{"compound": "amorphous SiO₂ surface bearing 4.1 OH groups per nm²", "system": "reaction O-H* + Hf(MeCp)2Me(OMe) → O-Hf(MeCp)2(OMe)* + CH4 (Hf(MeCp)2Me(OMe) = methoxo(methyl)bis(methylcyclopentadienyl)hafnium) at a full inhibitor layer of butylphosphonic acid (bound by BuPO3H2 + OH* → PC4H10O3* + H2O; 3.4 per nm²), 1.45 nm² supercell, gas pressure 10 Pa", "method": "transition-state theory on HSE06-D3(BJ)//r2SCAN+rVV10", "remark": "not checked against measurements; from a constrained structure, not a true saddle; one patch of a glass that a learned potential made; the final products' energy is unknown; the slab has a lower form; with estimated vibrations", "log₁₀ of the net reaction rate per surface site (s⁻¹) at 150 °C, side reactions ignored": -51.1, "log₁₀ of the net reaction rate per surface site (s⁻¹) at 250 °C, side reactions ignored": -42.1, "log₁₀ of the net reaction rate per surface site (s⁻¹) at 350 °C, side reactions ignored": -35.9}